Simulation summary

Compound & Symmetry & Case & Theory & Remark & Isotropic ¹³C hyperfine coupling a [MHz] & Axial ¹³C hyperfine coupling b (A∥ = a + 2b) [MHz] & Net spin on the atom (in its Voronoi cell) [electrons] \\
\hline
3C-SiC & F-43m, no. 216 & vacancy–O complex (V_Si–O_C), 3C polytype, charge -1, spin 1/2, about Cs symmetry, nucleus: C with 3 Si at 1.83 Å, with the most spin & PBEsol on HSE06 geometries & not a gapped ground state in this method & 95.4 & 47.0 & 0.543 \\